Simulation summary

r2SCAN predicts that Sn2PdIrLa [P4/nmm] has a resistivity times mean free path along worst axis of 21.7 ×10⁻¹⁶ Ω m².